DFT results

* zinc-blende GaP in F-43m, vacancy of P, charge 0, spin 1/2, about Cs symmetry, nucleus: Ga with 3 P at 2.39 to 2.49 Å, 3.59 Å from the atom with the most spin: r2SCAN on HSE06 geometries (remark: this charge is never the stable one) Voronoi spin population of the atom 0.059 electrons
* L12 ScPt3 in Pm-3m: PBEsol + Boltzmann transport with electron-phonon scattering (remark: the same calculation in r2SCAN missed its lab check) phonon contribution to the electrical resistivity at 295 K 14.3 μΩ·cm, phonon-limited electron mean free path at 295 K, calculated as ρλ divided by the phonon-limited resistivity 7.09 nm
* process e⁻ + GaCl₃(OH₂) → GaCl₂(OH₂)⁻ + Cl (DEA, gas phase, product anion as loosely associated fragments): CCSD(T)//ωB97X-D3(BJ) (remark: not checked against measurements) thermodynamic threshold energy at 0 K 1.38 eV
* free-standing cubic (P4̄3m) HfO₂(111) slab with 5 cation layers, at -3% biaxial strain, bare, held to its symmetry: r2SCAN+rVV10 (remark: this method missed its lab check; keeps its phase only while its symmetry is held) expansion (+) or contraction (−) of the 1–2 cation layer spacing relative to bulk (numbering starts at the face the polarization points toward) -0.1 %, expansion (+) or contraction (−) of the 2–3 cation layer spacing relative to bulk (numbering starts at the face the polarization points toward) 0.1 %, expansion (+) or contraction (−) of the 3–4 cation layer spacing relative to bulk (numbering starts at the face the polarization points toward) -0.1 %, expansion (+) or contraction (−) of the 4–5 cation layer spacing relative to bulk (numbering starts at the face the polarization points toward) -2.3 %